When Ag2RuO4 (C2/m) is calculated with HSE06, the calculated band gap E<sub>g</sub> is 0.4 eV.